[PBEsol] H4Rb4S3Te in P1, No. 1, on the lattice of K4H4TeS3 (remark: doubtful): average high-frequency dielectric constant = 4.257, long-wavelength refractive index n∞ averaged over polarisation directions = 2.063
[PBEsol] AsCd2P3 in C2, No. 5 (remark: doubtful): average high-frequency dielectric constant = 12.68, lattice thermal conductivity at 300 K, averaged over x, y and z = 4.198 W/mK, mean κ_lat of the monoisotopic crystal at T = 300 K = 4.246 W/mK, long-wavelength refractive index n∞ averaged over polarisation directions = 3.561